Calculated properties

hybrid DFT (HSE06) run on diamond-cubic Ge (Fd-3m), Ga on Ge's site next to N on Ge's site, at the measured lattice, charge -1, spin 1/2, about C3v symmetry, nucleus: Ge with 4 Ge at 2.45 to 2.48 Å, 4.21 Å from the atom with the most spin, mean of 6 alike (remark: the cell is far too small for this state; sensitive to the k-mesh; rough, as it's sensitive to the k-mesh; the isotropic part lacks core polarization) finished: principal ⁷³Ge hyperfine value (smallest in size) = -19.8 MHz, principal ⁷³Ge hyperfine value (middle in size) = -20.3 MHz, principal ⁷³Ge hyperfine value (largest in size) = -21.9 MHz